{"compound": "Ni2CuZn", "space_group": "#225", "system": "constrained to the Ni2CuSn lattice", "method": "r2SCAN meta-GGA", "mean distance to the nearest neighbour [Å]": 2.562, "mean distance from the Zn site to its 8 nearest neighbours [Å]": 2.562}
{"compound": "Sc4AsS4", "space_group": "#12", "system": "[100] axis strained by +4.5%, remaining dimensions unchanged", "method": "r2SCAN meta-GGA", "mean distance to the nearest neighbour [Å]": 2.607, "shortest distance from Sc to its first shell of neighbours [Å]": 2.553, "longest distance from Sc to its first shell of neighbours [Å]": 2.719}
{"compound": "SrMg2O3", "space_group": "#71", "system": "constrained to the BaMg2O3 lattice", "method": "HSE06 hybrid DFT", "mean distance to the nearest neighbour [Å]": 2.160, "mean distance from the Sr site to its 8 nearest neighbours [Å]": 2.792}
{"compound": "ordered Sr0.5Ca1.5RuGa", "space_group": "#8", "system": "under +3.38% shear between [010] and [100]", "method": "r2SCAN meta-GGA", "mean distance to the nearest neighbour [Å]": 2.755, "shortest distance from Ru to its first shell of neighbours [Å]": 2.432, "longest distance from Ru to its first shell of neighbours [Å]": 2.456}
{"compound": "WNi4Ag3", "space_group": "I4/mmm", "system": "on the lattice of WPt4Ag3", "method": "r2SCAN meta-GGA", "mean distance to the nearest neighbour [Å]": 2.675, "mean distance from the Ni site to its 12 nearest neighbours [Å]": 2.835}
{"compound": "monoclinic AlNbO4", "system": "under +1.5% shear between [100] and [010]", "method": "HSE06 hybrid DFT", "mean distance to the nearest neighbour [Å]": 1.854, "shortest distance from Nb to its first shell of neighbours [Å]": 1.780, "longest distance from Nb to its first shell of neighbours [Å]": 2.305}
{"compound": "CrO", "space_group": "P42/mmc", "system": "on the lattice of CuO", "method": "r2SCAN meta-GGA", "mean distance to the nearest neighbour [Å]": 1.936, "mean distance from the Cr site to its 4 nearest neighbours [Å]": 1.936}
{"compound": "Cr7Ge", "space_group": "#200", "method": "r2SCAN meta-GGA", "remark": "doubtful", "mean distance to the nearest neighbour [Å]": 2.305, "shortest distance from Cr to its first shell of neighbours [Å]": 2.229}
{"compound": "Ga6AlN3As4", "space_group": "#44", "system": "under +3.38% shear between [010] and [001]", "method": "r2SCAN meta-GGA", "mean distance to the nearest neighbour [Å]": 2.195, "shortest distance from As to its first shell of neighbours [Å]": 2.360, "longest distance from As to its first shell of neighbours [Å]": 2.406}
{"compound": "Ni2PtSi", "space_group": "#26", "system": "constrained to the Ni2GeSi lattice", "method": "r2SCAN meta-GGA", "remark": "doubtful: a control may not isolate what it is meant to, or may not be quite as described", "mean distance to the nearest neighbour [Å]": 2.325, "mean distance from the Pt site to its 6 nearest neighbours [Å]": 2.572}
{"compound": "Ni2CuTi5", "space_group": "#44", "system": "constrained to the Ni2CuAl5 lattice", "method": "r2SCAN meta-GGA", "mean distance to the nearest neighbour [Å]": 2.573, "mean distance from the Ti site to its 12 nearest neighbours [Å]": 2.660}
{"compound": "CaTaNbFe3", "space_group": "#139", "system": "constrained to the CaTaNbRu3 lattice", "method": "DFT (PBEsol)", "remark": "doubtful", "mean distance to the nearest neighbour [Å]": 2.670, "mean distance from the Fe site to its first shell of neighbours [Å]": 2.739}
{"compound": "CaSc2O4", "space_group": "#62", "system": "under +5.4% shear between [100] and [010]", "method": "r2SCAN meta-GGA", "mean distance to the nearest neighbour [Å]": 2.132, "shortest distance from Sc to its first shell of neighbours [Å]": 2.059, "longest distance from Sc to its first shell of neighbours [Å]": 2.188}
{"compound": "Ir3Ge", "space_group": "Pm-3m", "system": "on the lattice of Ni3Ge", "method": "r2SCAN meta-GGA", "mean distance to the nearest neighbour [Å]": 2.498, "mean distance from the Ir site to its 12 nearest neighbours [Å]": 2.498}
{"compound": "Sn4C5", "space_group": "#12", "system": "constrained to the Sn4N5 lattice", "method": "DFT (PBEsol)", "mean distance to the nearest neighbour [Å]": 2.180, "mean distance from the C site to its first shell of neighbours [Å]": 2.275}
{"compound": "Mo2RhPt", "space_group": "Cmmm", "system": "+6.75% shear strain between [100] and [010]", "method": "r2SCAN meta-GGA", "mean distance to the nearest neighbour [Å]": 2.715, "shortest distance from Pt to its first shell of neighbours [Å]": 2.715, "longest distance from Pt to its first shell of neighbours [Å]": 2.850}
{"compound": "Ge2SeTe", "system": "sheet, +3% uniaxial strain along a shortest lattice vector, other dimensions held", "method": "DFT (PBEsol)", "mean distance to the nearest neighbour [Å]": 2.598, "height between the outermost atoms [Å]": 2.808, "shortest distance from Te to its first shell of neighbours [Å]": 2.709, "longest distance from Te to its first shell of neighbours [Å]": 2.854}
{"compound": "Sr2Ti2Sb2OF2", "space_group": "#139", "system": "+2.25% (001) biaxial strain, out-of-plane dimension fixed", "method": "r2SCAN meta-GGA", "mean distance to the nearest neighbour [Å]": 2.458, "shortest distance from Sr to its first shell of neighbours [Å]": 2.511, "longest distance from Sr to its first shell of neighbours [Å]": 2.511}
{"compound": "MgNa2SiSe4", "space_group": "#121", "system": "constrained to the MgAg2SiSe4 lattice", "method": "DFT (PBEsol)", "mean distance to the nearest neighbour [Å]": 2.391, "mean distance from the Na site to its 4 nearest neighbours [Å]": 2.645}
{"compound": "ordered Mg0.5Cd0.5S0.5Se0.5", "space_group": "#160", "system": "constrained to the MgZnSSe lattice", "method": "r2SCAN meta-GGA", "mean distance to the nearest neighbour [Å]": 2.424, "mean distance from the Cd site to its 4 nearest neighbours [Å]": 2.496}
{"compound": "hexagonal ZrO", "space_group": "P-62m", "system": "+1.5% biaxial strain in the (0001) plane, other dimensions held", "method": "r2SCAN meta-GGA", "mean distance to the nearest neighbour [Å]": 2.204, "shortest distance from O to its first shell of neighbours [Å]": 2.165, "longest distance from O to its first shell of neighbours [Å]": 2.284}
{"compound": "ordered CdGe0.5Si0.5N2", "space_group": "#121", "system": "+3% (001) biaxial strain, out-of-plane dimension fixed", "method": "r2SCAN meta-GGA", "mean distance to the nearest neighbour [Å]": 1.936, "shortest distance from N to its first shell of neighbours [Å]": 1.800, "longest distance from N to its first shell of neighbours [Å]": 1.933}
{"compound": "C7H4I2Se", "space_group": "#11", "system": "constrained to the C7H4Br2Se lattice", "method": "r2SCAN+D3(BJ)", "mean distance to the nearest neighbour [Å]": 1.348, "mean distance from the I site to its first shell of neighbours [Å]": 2.099}
{"compound": "MgSiO3", "space_group": "#14", "system": "+3% (100) biaxial strain, out-of-plane dimension fixed", "method": "r2SCAN meta-GGA", "mean distance to the nearest neighbour [Å]": 1.702, "shortest distance from Si to its first shell of neighbours [Å]": 1.597, "longest distance from Si to its first shell of neighbours [Å]": 1.673}